Calculated properties

MgInGaSnN$_{4}$ (space group Pm) was studied in rSCAN (remark: doubtful: it includes the strain energy of another functional's geometry), where its enthalpy of mixing ΔH$_{mix}$ from the Pm end members MgGa$_{2}$SnN$_{4}$ and MgIn$_{2}$SnN$_{4}$ equals -0.990 meV per atom.